First-principles data

compound  symmetry  theory  formation energy from the elements [eV per atom]
Sr5Si2N6  C2/c, #15  r2SCAN meta-GGA  -1.20
Pd3Pt2In2  C2/m, #12  r2SCAN meta-GGA  -0.46
Cu3(P2O7)2  P2_1/c, #14  r2SCAN meta-GGA  -1.74
Ba4GaON3  Pbca, #61  r2SCAN meta-GGA  -1.11